Calculated properties

r2SCAN+rVV10 predicts that the (010) orthorhombic KCNS surface (13.1 Å thick layer) has a CBM depth below vacuum of 1.62 eV.
DFT-PBE predicts that the (112̄0) InGaSe₃ surface [R3c] (10.2 Å thick layer) has a calculated direct gap E_g,dir of 0.581 eV.